At the RPBE level, diffusion of Ti along the fcc Cu Σ5 (210)[001] symmetric tilt GB (remark: the same calculation in r2SCAN missed its lab check) shows a segregation energy referenced to the solute's lowest-energy site in bulk Cu (negative values favor segregation) of -0.29 eV.
According to DFT (PBEsol), migration of boron in the plane of the coincidence interface between Cu(111) and the Ti-terminated (111) face of TiN (4:3 supercell match, relative rotation 30°, with the strain (-2.4% and -2.4%) applied to TiN) (remark: the same calculation in r2SCAN missed its lab check; an idealized interface) has a segregation energy referenced to the solute's lowest-energy site in bulk Cu (negative values favor segregation) of -1.29 eV.